{"compound": "Ho5Pt3", "space_group": "P63/mcm", "method": "r2SCAN meta-GGA", "remark": "4f moments left out", "net spin moment [μB per atom]": 0.00}